First-principles data

[DFT (r2SCAN)] an extra B atom in amorphous Ru50Ta50, in one cell, at the most stable site, with nearby atoms Ru 2.08, Ru 2.14, Ru 2.18, Ta 2.31, Ru 2.50, Ta 2.59, Ta 2.61, Ta 2.67 Å away, without zero-point energy (remark: not checked against measurements; a learned potential made the glass): solution energy per atom at the lowest-energy site, referenced to α-rhombohedral B = -1.32 eV
[DD-RSH-CAM] rhombohedral yttrium oxyfluoride, Br atom occupying an O lattice site (remark: this charge state isn't settled): d_min(Br–Y), q = -2 = 2.65 Å, Br off-site displacement, q = -2 = 0.48 Å, d_min(Br–Y), q = -3 = 2.66 Å, Br off-site displacement, q = -3 = 0.51 Å